Calculated properties

monoclinic AlGa2N4Y (Pm), -0.8% biaxial strain in the (001) plane by PBEsol => E_strained − E_unstrained 1.435 meV atom⁻¹, half-trace of the in-plane stress tensor (compression negative) -2.056 GPa
cubic AlB3P4 (P-43m), +1% uniaxial strain along [111] by PBE => E_strained − E_unstrained 1.177 meV atom⁻¹, stress along the uniaxial loading direction (positive for tension) 2.687 GPa
monoclinic AlGaN3Y (Cm), -1.5% uniaxial strain along [001] by PBE => E_strained − E_unstrained 1.746 meV atom⁻¹, stress along the uniaxial loading direction (positive for tension) -2.699 GPa
hexagonal ordered W0.5Mo0.5S2 (P-6m2), +1.5% biaxial strain in the (0001) plane by PBE (remark: doubtful: it includes the strain energy of another functional's geometry) => E_strained − E_unstrained -4.164 meV atom⁻¹
TaSnS2Se2, sheet, +0.8% biaxial strain in its plane by SevenNet-l3i5 (machine-learned potential) => E_strained − E_unstrained 0.839 meV atom⁻¹, mean in-plane 2D stress (positive = tensile) 0.414 N/m
hexagonal N2NbSY (P-6m2), +1% uniaxial strain along [0001] by MACE-MPA-0 (machine-learned potential) => E_strained − E_unstrained 0.690 meV atom⁻¹, stress along the uniaxial loading direction (positive for tension) 1.448 GPa
hexagonal ordered Sn0.5Si0.5O2 (P63), -3% biaxial strain in the (0001) plane by PBE => E_strained − E_unstrained 6.257 meV atom⁻¹, half-trace of the in-plane stress tensor (compression negative) -1.635 GPa
wurtzite indium nitride (P63mc), -1.5% biaxial strain in the (11-20) plane by PW91 => E_strained − E_unstrained 4.703 meV atom⁻¹, half-trace of the in-plane stress tensor (compression negative) -3.071 GPa
rhombohedral GaInMgO4 (R3m), -0.5% uniaxial strain along [0001] by PBEsol => E_strained − E_unstrained 0.188 meV atom⁻¹, stress along the uniaxial loading direction (positive for tension) -0.856 GPa
trigonal ordered Ge0.625Si0.375 (P3m1), +1% uniaxial strain along [11-20] by PET-OMAD-S (machine-learned potential) => E_strained − E_unstrained 0.731 meV atom⁻¹, stress along the uniaxial loading direction (positive for tension) 1.109 GPa
monoclinic BrCs3I2 (C2/m), +1% biaxial strain in the (010) plane by SevenNet-l3i5+D3(BJ) (machine-learned potential) => E_strained − E_unstrained 0.602 meV atom⁻¹, half-trace of the in-plane stress tensor (compression negative) 0.206 GPa
trigonal ordered ZnS0.5Se0.25Te0.25 (P3m1), +3% uniaxial strain along [0001] by PBEsol => E_strained − E_unstrained 6.268 meV atom⁻¹, stress along the uniaxial loading direction (positive for tension) 3.245 GPa
In7Te10 (R32), +2.4% biaxial strain in the (11-20) plane, other dimensions held by PBEsol => E_strained − E_unstrained 5.047 meV atom⁻¹, half-trace of the in-plane stress tensor (compression negative) 0.865 GPa
monoclinic Hf2S8SnZr (P2/m), +3.6% biaxial strain in the (001) plane by MACE-MPA-0+D3(BJ) (machine-learned potential) => E_strained − E_unstrained 27.32 meV atom⁻¹, half-trace of the in-plane stress tensor (compression negative) 5.093 GPa
orthorhombic ordered InAs0.75Sb0.25 (Amm2), -4.5% biaxial strain in the (001) plane by PBEsol+D3 => E_strained − E_unstrained 28.40 meV atom⁻¹, half-trace of the in-plane stress tensor (compression negative) -3.573 GPa
h-boron nitride (P63/mmc), -1% biaxial strain in the (0001) plane by rev-vdW-DF2 => E_strained − E_unstrained 6.390 meV atom⁻¹, half-trace of the in-plane stress tensor (compression negative) -11.38 GPa
BaPbZr2O6 (Pmm2), +1% biaxial strain in the (001) plane by PET-MAD-S 1.6 (machine-learned potential) => E_strained − E_unstrained 2.566 meV atom⁻¹, half-trace of the in-plane stress tensor (compression negative) 2.758 GPa
WMoO6 (P21/m), -3% uniaxial strain along [001] by PBE => E_strained − E_unstrained 5.834 meV atom⁻¹, stress along the uniaxial loading direction (positive for tension) -4.133 GPa
monoclinic ordered BiSbSe1.5Te1.5 (Cm), +2.25% shear strain between [001] and [010] by PET-OMAD-S+D3(BJ) (machine-learned potential) => E_strained − E_unstrained 1.026 meV atom⁻¹, shear stress σs 0.523 GPa
tetragonal In3Ru (P42/mnm), +1.5% uniaxial strain along [110] by SevenNet-l3i5 (machine-learned potential) => E_strained − E_unstrained 1.394 meV atom⁻¹, stress along the uniaxial loading direction (positive for tension) 1.274 GPa
orthorhombic BeZn2 (Amm2), +0.5% biaxial strain in the (100) plane by MACE-MPA-0 (machine-learned potential) => E_strained − E_unstrained 0.231 meV atom⁻¹, half-trace of the in-plane stress tensor (compression negative) 0.602 GPa
cubic tungsten trisulfide (WS3) (Pm-3m), +2.4% biaxial strain in the (111) plane by r2SCAN (remark: doubtful) => E_strained − E_unstrained 10.82 meV atom⁻¹
As4I3P3, sheet, +1% biaxial strain in its plane by PBE => E_strained − E_unstrained 0.709 meV atom⁻¹, mean in-plane 2D stress (positive = tensile) 0.358 N/m
In6WO12 (R-3), -0.75% biaxial strain in the (0001) plane by PBEsol => E_strained − E_unstrained 1.325 meV atom⁻¹, half-trace of the in-plane stress tensor (compression negative) -1.966 GPa